Calculations on triclinic (O2)RhF6 (P-1) with r2SCAN+rVV10 yield a N(E_F) of 0.27 per eV per atom.
With r2SCAN+rVV10, we obtain for monoclinic Y5Te2 (C2/c) a N(E_F) of 0.72 per eV per atom.
Calculations on tetragonal UCu2Si2 (I4/mmm) with r²SCAN yield a N(E_F) of 0.44 per eV per atom.
With r2SCAN+U, we obtain for La7AgMn8O23 (Pm) a N(E_F) of 0.094 per eV per atom.
Calculations on FeCoSi (P-3m1) with r²SCAN yield a N(E_F) of 0.21 per eV per atom.
Calculations on monoclinic BaSr5 (C2/m) with r²SCAN yield a N(E_F) of 0.32 per eV per atom.
With r²SCAN, we obtain for orthorhombic UNiSi (Pnma) a N(E_F) of 0.67 per eV per atom.
With r²SCAN, we obtain for monoclinic BaCaGa (C2/m) a N(E_F) of 0.54 per eV per atom.
Calculations on rhombohedral Y3Fe2CoNi6 (R-3m) with r²SCAN yield a N(E_F) of 0.58 per eV per atom.
With r²SCAN, we obtain for orthorhombic V6Ru5Pt (Immm) a N(E_F) of 0.98 per eV per atom.
With r2SCAN+U, we obtain for monoclinic MnRhSbO6 (C2/c) a N(E_F) of 0.33 per eV per atom.
With r²SCAN, we obtain for tetragonal BaYAu (P4/nmm) a N(E_F) of 1.06 per eV per atom.
Calculations on monoclinic Nb2Mn3Ir (C2) with r²SCAN yield a N(E_F) of 0.91 per eV per atom.
Calculations on CrNi5Pt2 (Pbam) with r²SCAN yield a N(E_F) of 1.08 per eV per atom.